First-principles data

rev-vdW-DF2//r2SCAN+rVV10 predicts that the reaction Mo(C6H6)2 → Mo(C6H6)* + C6H6 on Cu2O(100) model of the Cu native oxide, with 5.6 bridging OH sites per nm² (1.43 nm² cell) (remark: r2SCAN+rVV10 missed its lab check on barriers; a higher saddle may lie on the way; a lower path may exist; a structure isn't fully relaxed; an unconfirmed saddle; its electronic state is in doubt) has a ΔETS (vs. separated reactants) of 0.89 eV. HSE06-D3(BJ)//r2SCAN+rVV10 predicts that the etch step Cl(g) → Cl (on the site's own Si), with the surface's Ge-Si (the named bond) parted (the first reaction of Cl• near the Si-Ge back bond of (*Ge)(*Si)SiCl2; once the site has reacted with 1 Cl2; Ge in place of one of the site's Si neighbours) on Cl-terminated Si(100)-(2×1), one Cl per dimer atom (1.18 nm² cell) (remark: this method missed its lab check on barriers; another bond may react more easily; includes the strain of a crowded layer; semilocal DFT tends to lower or remove radicals' barriers; the path was followed in a higher electronic state; the saddle may be that of another motion; without the halogen atom's spin-orbit coupling) has an apparent activation barrier relative to the separated reactants of -0.20 eV.